Simulation summary

V₃P (space group Pm3̄n, #223); r²SCAN+SOC; average volume per atom 12.2 Å³/atom
CaLaAgS₃ (space group P2₁/m, #11); DFT (r2SCAN); heat of formation -1.88 eV per atom
Sr₂Pd₃O₅ (space group Cmmm, #65); r²SCAN+rVV10; electronic DOS in a window of about ±0.2 eV centered on the Fermi energy 0.538 states/eV per atom
elpasolite Cs₂AgBiCl₆, -1.6% (001) biaxial strain; DFT (PBEsol); strain energy per atom 2.791 meV per atom; average in-plane stress (tensile positive) -0.970 GPa
CsNaPdH₂ (space group I4mm, #107); MACE-MPA-0 (machine-learned potential); average volume per atom 22.8 Å³/atom
BaCaZn₂Ge₂ (space group Imm2, #44); DFT (r2SCAN); electronic DOS in a window of about ±0.4 eV centered on the Fermi energy 0.215 states/eV per atom; maximum zone-centre phonon frequency ω_max of the modelled cell 234.5 cm⁻¹; mixing energy relative to BaZnGe and CaZnGe in the P63/mmc structure 37.14 meV per atom
CaZn2GaAl (space group C2); DFT-LDA; electronic DOS in a window of about ±0.4 eV centered on the Fermi energy 0.343 states/eV per atom
Pb₃SnSTe₃ (space group R3m, #160); hybrid DFT (HSE06); calculated Eg (direct) 0.879 eV
Au₇Pt (space group Fm3̄m, #225); DFT (r2SCAN); electron-phonon coupling strength λ 0.145; mean free path of electrons at 300 K 36.15 nm
Mg₂SiO₄ (space group Imma, #74); DFT (r2SCAN); density 3.476 g/cm3; ⟨dNN⟩ 1.840 Å; lattice parameter a 5.637 Å; b 5.769 Å; unit-cell edge length c 8.268 Å; mean distance between the silicon site and the 6 closest atoms 1.828 Å; vs measured: Mg2SiO4 (forsterite, Pnma): density 3.2 g/cm³
Zr₂N₂S (space group I4/mmm, #139); PET-MAD-S 1.6 (machine-learned potential); heat of formation -1.82 eV per atom
Hf2ZrGa3 (space group Cmmm), +0.75% biaxial strain in the (001) plane; HISS; calculated band gap 0.00 eV
MgIr3 (space group Imm2); optPBE-vdW; electronic DOS in a window of about ±0.2 eV centered on the Fermi energy 0.506 states/eV per atom; ⟨vF⟩ 5.306 10⁵ m/s
NbZr₂TiN₂ (space group Amm2, #38); DFT (PBEsol); calculated band gap 0.00 eV
Mo₄SiCN₂ (space group Pmm2, #25); PET-OMat-S (machine-learned potential) (remark: without LO-TO splitting); maximum zone-center phonon frequency (no LO-TO splitting) 547 cm⁻¹
BeZn₂SSe₂ (space group Imm2, #44); DFT (r2SCAN); static dielectric constant 8.8
CaGaH₅ (space group F4̄3m, #216); hybrid DFT (HSE06) (remark: without LO-TO splitting); maximum zone-center phonon frequency (no LO-TO splitting) 1916 cm⁻¹
Ga7PSb6 (space group I-4m2); DFT-LDA; average volume per atom 26.5 Å³/atom
α-Al₄SiC₄, ε = +2.25% along [112̄0], all other strain components zero; r²SCAN+D3(BJ)-ATM (remark: without LO-TO splitting); maximum zone-center phonon frequency (no LO-TO splitting) 918 cm⁻¹
BaSiN₂ (space group I4̄2d, #122), +0.8% (110) biaxial strain; DFT (PBEsol); strain energy per atom 0.793 meV per atom; average in-plane stress (tensile positive) 1.107 GPa
Ta₂WO₈ (space group Cm, #8), biaxially strained by +2.25% in the (001) plane, cell otherwise fixed; SevenNet-0 (machine-learned potential); lowest optical-branch frequency at the BZ center (negative for an imaginary mode) -201.2 cm⁻¹
SrOF (space group C2/m, #12), in the unit cell of CaOF; r²SCAN+D3(BJ) (remark: without LO-TO splitting); maximum zone-center phonon frequency (no LO-TO splitting) 991 cm⁻¹
HfV₃N₄ (space group Pmm2, #25), in the unit cell of HfNb₃N₄; DFT (PBEsol); electronic DOS in a window of about ±0.2 eV centered on the Fermi energy 0.549 states/eV per atom; spin polarisation in the vicinity of the Fermi level -7.49 %; maximum local spin moment 0.402 μ_B
TiNH (space group F4̄3m, #216), in the unit cell of ZrNH; revPBE0; calculated band gap 2.01 eV